DFT results

Task: estimate the DFT-PBEsol result for HfZrO₄ (P4̄m2) (+0.5% biaxial strain in the (001) plane).
Answer: strain normal to the (001) plane -0.205 %

Q: What does DFT-PBEsol give for TiHfCN (P4/mmm) (-1% biaxial strain in the (001) plane)?
A: The strain normal to the (001) plane is 0.390 %.